DFT results

Compound, Symmetry, Case, Theory, Result
wurtzite CuCl, P63mc, "(10-10) surface, 10.0 Å film", DFT-PBE, average distance from each atom to its closest neighbor 2.278 Å; extent of the slab's atomic coordinates along the surface normal 7.939 Å; minimum interatomic distance 2.255 Å
Nb2CN, Imm2, "(100) surface plane, 6.0 Å thick", DFT-PBE, average distance from each atom to its closest neighbor 2.114 Å; extent of the slab's atomic coordinates along the surface normal 4.274 Å; minimum interatomic distance 2.026 Å
Ta3NbSe8, -, two-dimensional crystal, DFT-PBEsol, average distance from each atom to its closest neighbor 2.583 Å; vertical distance between the top and bottom atoms 3.364 Å; a 6.848 Å; average distance from Ta to its 6 nearest neighbors 2.586 Å; average distance from Nb to its 6 nearest neighbors 2.593 Å
Ta2VC3, I4/mmm, "(110) surface plane, 8.7 Å thick", DFT-PBEsol, average distance from each atom to its closest neighbor 2.065 Å; extent of the slab's atomic coordinates along the surface normal 6.649 Å; minimum interatomic distance 1.940 Å
PdTa2N3Br3, Cm, "two-dimensional crystal, layer count 1", PBE+D3(BJ), average distance from each atom to its closest neighbor 2.141 Å; vertical distance between the top and bottom atoms 3.336 Å; a 3.240 Å; unit-cell edge length b 17.70 Å
NbZrCN, P4/mmm, "(110) surface plane, 9.0 Å thick", DFT-PBEsol, average distance from each atom to its closest neighbor 2.155 Å; extent of the slab's atomic coordinates along the surface normal 6.866 Å; minimum interatomic distance 2.018 Å
CoPd, P-3m1, "(10-10) surface plane, 6.8 Å thick", DFT (LDA), average distance from each atom to its closest neighbor 2.436 Å; extent of the slab's atomic coordinates along the surface normal 5.339 Å; minimum interatomic distance 2.330 Å
Cs4PdNiSb4, C2/m, "(010) surface plane, 15.1 Å thick", DFT-PBEsol, average distance from each atom to its closest neighbor 2.951 Å; extent of the slab's atomic coordinates along the surface normal 13.83 Å; minimum interatomic distance 2.491 Å
TiMo3N2, Imm2, "(010) surface plane, 8.4 Å thick", DFT-r2SCAN, average distance from each atom to its closest neighbor 2.067 Å; extent of the slab's atomic coordinates along the surface normal 6.780 Å; minimum interatomic distance 1.995 Å
PtTe, R-3m, "(11-20) surface plane, 7.9 Å thick", DFT-PBEsol, average distance from each atom to its closest neighbor 2.586 Å; extent of the slab's atomic coordinates along the surface normal 6.160 Å; minimum interatomic distance 2.571 Å
BiSbTe3, R3m, "two-dimensional crystal, 2-layer-thick film", PBE+D3(BJ), average distance from each atom to its closest neighbor 3.051 Å; vertical distance between the top and bottom atoms 17.52 Å; average interlayer spacing 10.07 Å
In2AlP3, Imm2, "(010) surface plane, 18.2 Å thick", DFT-PBEsol, average distance from each atom to its closest neighbor 2.423 Å; extent of the slab's atomic coordinates along the surface normal 16.47 Å; minimum interatomic distance 2.358 Å
Ta3Ge2Si4, C2, "(001) surface plane, 20.0 Å thick", DFT-PBE, average distance from each atom to its closest neighbor 2.603 Å; extent of the slab's atomic coordinates along the surface normal 18.35 Å; minimum interatomic distance 2.520 Å
WAl12, Im-3, "(001) surface, 3.8 Å film", DFT-PBE, average distance from each atom to its closest neighbor 2.689 Å; extent of the slab's atomic coordinates along the surface normal 2.730 Å; minimum interatomic distance 2.680 Å
AlB2N3, Cc, "(010) surface plane, 8.0 Å thick", DFT-r2SCAN, average distance from each atom to its closest neighbor 1.505 Å; extent of the slab's atomic coordinates along the surface normal 6.262 Å; minimum interatomic distance 1.421 Å
Ni2InSb, Pmn21, "(100) surface plane, 5.7 Å thick", DFT-PBEsol, average distance from each atom to its closest neighbor 2.529 Å; extent of the slab's atomic coordinates along the surface normal 4.248 Å; minimum interatomic distance 2.479 Å
CoSi2, -, "(111) film, about 12 Å thick, with W for the outermost Si", DFT-PBE, average distance from each atom to its closest neighbor 2.318 Å; vertical distance between the top and bottom atoms 11.02 Å; nearest-neighbour separation between a substitutional atom and the host film 2.337 Å
half-Heusler HfPtGe, -, "(110) surface plane, 4.3 Å thick", DFT-PBEsol, average distance from each atom to its closest neighbor 2.552 Å; extent of the slab's atomic coordinates along the surface normal 2.314 Å; minimum interatomic distance 2.485 Å
BaSnS2, -, "(010) film, about 12 Å thick, with Pb for the outermost Ba", DFT-PBEsol, average distance from each atom to its closest neighbor 2.641 Å; vertical distance between the top and bottom atoms 8.775 Å; nearest-neighbour separation between a substitutional atom and the host film 2.671 Å
3R-MoS2, R3m, "two-dimensional crystal, 5-layer-thick film", PBE+D3(BJ), average distance from each atom to its closest neighbor 2.399 Å; vertical distance between the top and bottom atoms 27.18 Å; average interlayer spacing 6.011 Å
PtNi2CuAl6, P3m1, "(11-20) surface, 6.1 Å film", DFT-r2SCAN, average distance from each atom to its closest neighbor 2.422 Å; extent of the slab's atomic coordinates along the surface normal 4.404 Å; minimum interatomic distance 2.349 Å
Mg2SSe, R3m, "(11-20) surface plane, 8.3 Å thick", DFT-PBE, average distance from each atom to its closest neighbor 2.452 Å; extent of the slab's atomic coordinates along the surface normal 6.737 Å; minimum interatomic distance 2.373 Å
MnFeB2, Pmn21, "(100) surface plane, 4.4 Å thick", DFT-PBEsol, average distance from each atom to its closest neighbor 1.922 Å; extent of the slab's atomic coordinates along the surface normal 2.941 Å; minimum interatomic distance 1.761 Å
RuCuBC, Amm2, "(010) surface plane, 3.5 Å thick", DFT-PBEsol, average distance from each atom to its closest neighbor 1.870 Å; extent of the slab's atomic coordinates along the surface normal 1.874 Å; minimum interatomic distance 1.606 Å
Pt2GaSb, Pmn21, "(100) surface plane, 5.7 Å thick", DFT-PBEsol, average distance from each atom to its closest neighbor 2.523 Å; extent of the slab's atomic coordinates along the surface normal 4.199 Å; minimum interatomic distance 2.461 Å
FeCo, Pm-3m, "(110) surface, 5.9 Å film", DFT-PBEsol, average distance from each atom to its closest neighbor 2.386 Å; extent of the slab's atomic coordinates along the surface normal 3.989 Å; minimum interatomic distance 2.348 Å
Na2Au, I4/mcm, "(101) surface, 8.8 Å film", DFT-PBEsol, average distance from each atom to its closest neighbor 2.889 Å; extent of the slab's atomic coordinates along the surface normal 7.562 Å; minimum interatomic distance 2.751 Å
trigonal Te, -, "(0001) surface plane, 10.0 Å thick", DFT (LDA), average distance from each atom to its closest neighbor 2.793 Å; extent of the slab's atomic coordinates along the surface normal 7.206 Å; minimum interatomic distance 2.721 Å
Y2Sc3AlN6, C2/m, "(010) surface plane, 9.7 Å thick", DFT-PBE, average distance from each atom to its closest neighbor 2.099 Å; extent of the slab's atomic coordinates along the surface normal 8.158 Å; minimum interatomic distance 1.965 Å
alpha-quartz SiO2, P3221, "(0001) surface plane, 7.3 Å thick", DFT-PBEsol, average distance from each atom to its closest neighbor 1.589 Å; extent of the slab's atomic coordinates along the surface normal 6.443 Å; minimum interatomic distance 1.524 Å
PtPdSi2, P21/m, "(010) surface, 3.6 Å film", DFT (LDA), average distance from each atom to its closest neighbor 2.398 Å; extent of the slab's atomic coordinates along the surface normal 2.593 Å; minimum interatomic distance 2.391 Å
InZrCN, -, "film with its surfaces parallel to the (110) planes, around 9 Å in thickness, indices relative to the ordered structure's axes, outermost In exchanged for Tl", DFT-PBE, average distance from each atom to its closest neighbor 2.188 Å; vertical distance between the top and bottom atoms 8.704 Å; nearest-neighbour separation between a substitutional atom and the host film 2.392 Å